[r2SCAN+D4] RbLiCdSeS (space group C2221, no. 20): mean electronic relative permittivity = 4.332, long-wavelength refractive index (mean over directions) = 2.081
[DFT (PBEsol)] Ti2Pt2InBi (space group I-42d, no. 122) (remark: doubtful): mean electronic relative permittivity = 23.20, long-wavelength refractive index (mean over directions) = 4.817
[DFT (PBEsol)] Fr2Ag3Au3S4 (space group P-1, no. 2): mean electronic relative permittivity = 5.471, long-wavelength refractive index (mean over directions) = 2.339
[SG4] Au2TlBiCl6 (space group R-3): mean electronic relative permittivity = 4.562, long-wavelength refractive index (mean over directions) = 2.136
[DFT (PBEsol)] SrMg4S3O2 (space group Cm, no. 8): mean electronic relative permittivity = 4.874, long-wavelength refractive index (mean over directions) = 2.208
[r2SCAN meta-GGA] Rb2HgGeSe4 (space group I-42m, no. 121): mean electronic relative permittivity = 5.253, long-wavelength refractive index (mean over directions) = 2.292
[r2SCAN meta-GGA] Ag5AlF8 (space group C2/m, no. 12) (remark: doubtful): mean electronic relative permittivity = 3.020, long-wavelength refractive index (mean over directions) = 1.738
[DFT (PBEsol)] Mg2Zn2STe2Se (space group Pm, no. 6) (remark: doubtful): mean electronic relative permittivity = 6.560, long-wavelength refractive index (mean over directions) = 2.561